According to PET-MAD-S 1.6 (machine-learned potential), BeCd2Te3 in Cmc21 has a V/N of 30.2 Å^3/atom.
At the r2SCAN+rVV10 level, ζ-Cu10Sn3 in P63/m shows a DOS near EF (about ±0.4 eV) of 0.211 states/eV per atom.
At the optB88-vdW level, ditantalum silicide in I4/mcm shows a DOS near EF (about ±0.4 eV) of 0.603 states/eV per atom.
At the EAM (force field) level, CoPt3Al4 in Im-3m shows a frequency of the highest optical mode at Γ in the computed cell of 287.2 1/cm and an enthalpy of mixing ΔH_mix from the Pm-3m end members CoAl and PtAl of 9.425 meV/atom.
At the LDA level, the point defect V_Sb^0 in GaAl2PSb2 in Cm (30 atoms per supercell, pure elements as reference) (remark: doubtful: it includes the strain energy of another functional's geometry) shows a ΔEf of 3.21 eV.
According to HSE06, the point defect As_O in antiperovskite Ba3SnO in Pm-3m (sublattice concentration 1/8) (remark: doubtful) has a substitution energy E_sub of 4.76 eV.
At the MACE-MPA-0 (machine-learned potential) level, CuMnTe2 in P-4m2 shows an E_f of -0.14 eV/atom.
At the SevenNet-0 (machine-learned potential) level, RhPt3Pd3 in R-3 shows a modulus of rigidity (Hill average) of 55.18 GPa, an isotropic Young's modulus in the Voigt–Reuss–Hill (VRH) scheme of 151.6 GPa, a C11 of 308.1 GPa, a C12 of 164.1 GPa, a C13 of 136.0 GPa and a C33 of 313.2 GPa.
At the PBEsol level, the point defect V_Ga^0 (site 3 of 3) in InGa2P3 in P2 (24 atoms per supercell, pure elements as reference) shows a ΔEf of 4.14 eV.
According to BEEF-vdW, a neutral Se vacancy (site 2 of 2) in Y6GeP2Se3 in P-1 (36-atom cell, from the pure elements) (remark: doubtful: it includes the strain energy of another functional's geometry) has a ΔEf of 4.24 eV.
At the r2SCAN level, the point defect V_As^0 (site 2 of 2) in TaNb3As2P2 in C2 (32 atoms per supercell, pure elements as reference) shows a ΔEf of 4.11 eV.
At the HSE06 level, the point defect Cl_O (2-fold site) in Rb3NaW2O8 in P-3m1 (sublattice concentration 1/24) (remark: doubtful: differences from other cells or methods may come from unequal k-meshes, smearings or other settings) shows a largest atomic spin magnetic moment of 0.288 Bohr magnetons.